First-principles data

Calculations on a Zn–Zn defect pair (Zn_Ga–Zn_Ga) in wurtzite gallium mononitride (charge -1, spin 1/2, about Cs symmetry, nucleus: Zn with 4 N at 1.99 to 2.06 Å, part of the defect, 2.06 Å from the atom with the most spin, mean of 2 alike) with PBEsol on HSE06 geometries yield a quadrupole coupling constant of ⁶⁷Zn of 18.1 MHz and a net unpaired spin inside the atomic Voronoi polyhedron of 0.042 electrons.

With transition-state theory on r2SCAN+rVV10 with PBEsol's prefactor, we obtain for Ti/Hf(0001) (single adatom, B step, triangular microfacet) (remark: this method missed its lab check on barriers; functionals disagree on its spin; the slab's magnetism may be an artefact) a rate constant k(25 °C) per path for descent of the step by hopping of 3.8e-09 s⁻¹, a rate constant k(100 °C) per path for descent of the step by hopping of 5.3e-05 s⁻¹, a rate constant k(250 °C) per path for descent of the step by hopping of 2.8 s⁻¹ and a rate constant k(400 °C) per path for descent of the step by hopping of 1200 s⁻¹.

With PBEsol on HSE06 geometries, we obtain for Pb incorporated on the Zn sublattice (Pb_Zn) in wurtzite zinc monoxide [P6₃mc, #186] (charge +1, spin 1/2, about C3v symmetry, nucleus: Zn with 4 O at 1.95 to 2.01 Å, 3.31 Å from the atom with the most spin, mean of 3 alike) a quadrupole coupling constant of ⁶⁷Zn of 12.1 MHz and a net unpaired spin inside the atomic Voronoi polyhedron of 0.003 electrons.

With r²SCAN, we obtain for an O atom (bonded to 2 Ga and 2 Zn; to 2 Ga and 1 Zn without the defect; 3.18 Å from the defect) at an O vacancy (charge 0; the missing O was bonded to 4 Zn; nearest metals Zn at 1.6 Å, Zn at 1.7 Å, Zn at 1.8 Å, Zn at 1.8 Å and Ga at 3.5 Å) in amorphous In-Ga-Zn oxide (In:Ga:Zn = 1:1:4) (remark: not checked against measurements; a learned potential made the glass; with the core hole its sign may differ) an initial-state O 1s core-level shift (CLS) from the mean O binding energy in the defect-free film of 0.37 eV and an initial-state contribution to the O 1s binding energy shift, referenced to the same atom with no defect present of -0.01 eV.

With r2SCAN+rVV10//rev-vdW-DF2, we obtain for the loss of one Br atom from adsorbed MoO₂Br₂ to the Mo(321) surface, leaving MoO₂Br* and Br*, at a CO precoverage of 7.2 per nm² (slab area 1.11 × 10⁻¹⁴ cm² per cell) (remark: the same calculation in rev-vdW-DF2 missed its lab check on clean surfaces' barriers; the layer rearranges into a higher form than its reference, and a lower one may exist; it may split as it lands; the saddle has no imaginary mode on a rigid slab) an activation energy from the adsorbed reactant of 0.54 eV.

Calculations on Ag incorporated on the Hf sublattice (Ag_Hf) in monoclinic hafnium(IV) oxide (charge -2, spin 1/2, about C1 symmetry, nucleus: O with 4 Hf at 2.10 to 2.27 Å, 4.47 Å from the atom with the most spin) with DD-PBE0 on HSE06 geometries yield an isotropic part of the ¹⁷O hyperfine tensor of -4.95 MHz, a ¹⁷O anisotropic hfi parameter (A∥ − a)/2 of -2.23 MHz, a ¹⁷O quadrupole coupling constant of -0.67 MHz and a net unpaired spin inside the atomic Voronoi polyhedron of 0.013 electrons.

With r²SCAN, we obtain for Mg on C's site in 3C-SiC [F-43m] (charge +1, 1 unpaired electron, Mg relaxed off the site, like an interstitial beside a vacancy) (remark: rough, as its electronic state depends on the k-points) a distance r(Mg–Si) to the 3rd nearest of the Si atoms adjacent to Mg or to its site before relaxation of 2.30 Å, a Mg–Si stretching force constant for the 3rd nearest Si among the neighbors of Mg and of its initial site of 10.4 eV/Å², a Mg–Si distance (4th nearest Si among the neighbors of Mg and of its original site) of 2.96 Å and a stretching constant k(Mg–Si) for the 4th nearest Si among atoms neighboring Mg or its starting site of 0.9 eV/Å².

Calculations on a recoiling W atom in WSe2 (2H polytype, bonded to 6 Se, 150-atom cell at 0 K, at r2SCAN+rVV10's lattice, kicked along [1 -0.71 -0.29 -0.73], 24° from pointing at a bonded neighbour, on a line that passes 1.0 Å from the Se atom 2.3 Å ahead, one trajectory after a recoil of 27.1 eV) with r²SCAN (remark: not checked against measurements) yield a total formation energy of the relaxed residual defects of 8.57 eV.

Calculations on CH₃(ad) on Rh(211) precovered with the same species at an areal density of 7.5 nm⁻² (slab area 1.07 × 10⁻¹⁴ cm² per cell) with RPBE//rev-vdW-DF2 (remark: the same calculation in rev-vdW-DF2 missed its lab check on clean surfaces) yield a binding energy to the surface (negative if bound) of -0.40 eV and a change in adsorbate binding energy from the clean surface (positive = weakened, negative = strengthened) of 1.49 eV.

With HSE06, we obtain for a vacancy–B defect pair (V_Si–B_Si) in zinc blende SiGe (alloy with ordered site occupancy, spin-only moment 1 μ_B at charge state 0, 2 μ_B at charge state -1) (remark: the spin is unsure; such energies were too low in their lab check) a vertical emission energy for radiative electron capture at charge state 0 of 0.55 eV, a Franck-Condon photoionization energy for electron release from charge -1 of 0.80 eV, a vertical transition energy for radiative hole capture, initial charge state -1 of 0.29 eV and a vertical absorption energy for exciting a valence band electron to the defect at charge 0 of 0.54 eV.

With r²SCAN, we obtain for a Zn atom (neighbours O at 1.95, 1.96 and 1.98 Å; nearest metal Zn at 2.70 Å; 2.43 Å from the defect) at an O vacancy holding one H (charge 0; as H on metal; the missing O was bonded to 4 Zn; nearest metals Zn at 1.8 Å, Zn at 1.9 Å, Zn at 2.1 Å, Zn at 2.4 Å and Zn at 3.6 Å) in amorphous gallium zinc oxide with an atomic Ga:Zn ratio of 1:5 (remark: not checked against measurements; a learned potential made the glass; the isotropic part lacks core polarization; this form is never the stable one in HSE06) an isotropic HFCC of ⁶⁷Zn of 130 MHz, a principal value of A(⁶⁷Zn) with the smallest magnitude of 119 MHz, an intermediate-magnitude ⁶⁷Zn A-tensor principal component of 124 MHz and a ⁶⁷Zn HFC tensor principal value of greatest magnitude of 146 MHz.

With r²SCAN, we obtain for an interstitial Cl atom (Clᵢ) in titanium diboride (TiB₂) [P6/mmm, #191] (most stable position, Cl coordination: 1 B + 3 Ti) a partial charge on chlorine from Bader analysis of -1.11 e and a Cl Bader volume of 12.1 Å3.

With r2SCAN-D4//ωB97X-D3(BJ), we obtain for gas-phase CH₃CH₂I activation by Mo(C₆H₆)(CO)₂ through oxidative addition to yield Mo(C₂H₅)(C₆H₆)I(CO)₂ (remark: the same calculation in ωB97M-V missed its lab check on activation energies; backside and radical paths weren't searched) a ΔH‡ (298 K, singlet path, vs. separated reactants) of -0.1 kJ mol⁻¹.

With DD-PBE0 on HSE06 geometries, we obtain for a N–Ge defect pair (N_O–Ge_Y) in cubic yttrium sesquioxide (charge -1, spin 1/2, on the Y site with 6 O at a mean 2.28 Å, about C1 symmetry, nucleus: O with 3 Y at 2.13 to 2.22 Å, 2.98 Å from the atom with the most spin) (remark: this charge is never the stable one) an isotropic part of the ¹⁷O hyperfine tensor of -34.6 MHz, a ¹⁷O anisotropic hfi parameter (A∥ − a)/2 of -7.53 MHz, a ¹⁷O quadrupole coupling constant of -1.48 MHz and a net unpaired spin inside the atomic Voronoi polyhedron of 0.062 electrons.

With LAK on r2SCAN geometries, we obtain for an O atom (bonded to 3 In and 1 Ga; 2.88 Å from the defect) at an O vacancy holding two H (charge 0; as two H on metals; the missing O was bonded to 1 In and 2 Ga; nearest metals Ga at 2.1 Å, In at 2.1 Å, Ga at 2.4 Å, Ga at 3.2 Å and In at 3.7 Å) in amorphous phase of In-Ga-Zn-O with 3:2:1 cation stoichiometry (remark: such values missed their lab check; a learned potential made the glass) a ¹⁷O QCC (C_Q) of 1.80 MHz.

With HSE06, we obtain for a vacancy–Y defect pair (V_O–Y_Hf) in hafnon (hafnium(IV) silicate) (ground-state structure at each charge state q) (remark: not checked against measurements) a formation enthalpy change ΔHf of the defect (q = -1, EF = E_VBM) at -1.5% hydrostatic volumetric strain of 95 meV, a formation enthalpy change ΔHf of the defect (q = -1, EF = E_VBM) at +1.5% hydrostatic volumetric strain of -108 meV, a formation enthalpy change of the defect in charge state -1 with -2% equibiaxial strain in the (001) plane, Fermi energy at the valence-band edge of 155 meV, a formation enthalpy change of the defect in charge state -1 with +2% equibiaxial strain in the (001) plane, Fermi energy at the valence-band edge of -217 meV, an E_form(ε = -1%) − E_form(ε = 0), uniaxial σ ∥ [100], q = -1, EF = EV, lowest-energy orientation of 23 meV and an E_form(ε = +1%) − E_form(ε = 0), uniaxial σ ∥ [100], q = -1, EF = EV, lowest-energy orientation of -62 meV.